formula; symmetry; method; remark; ΔEf [eV/atom]
VRu2NiSi2 (vanadium ruthenium nickel silicide); #26; SevenNet-0 (machine-learned potential); -; -0.5
TaNbCrN3 (tantalum niobium chromium nitride); #44; DFT (LDA); doubtful: it includes the strain energy of another functional's geometry; -1.1
intermetallic Pt3Zn3Al2; #160; PW91; doubtful: it includes the strain energy of another functional's geometry; -0.5
MgZnHf2O6 (magnesium zinc hafnium oxide); #146; SevenNet-l3i5 (machine-learned potential); -; -2.9
LuCo3Pt2Sb (lutetium cobalt platinum antimonide); #166; DFT-PBE; -; -0.5
ScBN2; #156; DFT-PBE; -; -0.7
Sr2ZrTiO6 (strontium zirconium titanium oxide); #123; MACE-MPA-0 (machine-learned potential); -; -3.3
WRe3S4Te4; #160; DFT-PBEsol; -; -0.5